When a-Hf-Ta-Sc-O (cation ratio Hf:Ta:Sc = 56:36:8) is calculated with DFT (r2SCAN) (remark: a learned potential made the glass), the static dielectric constant ε$_{0}$ is 19.7.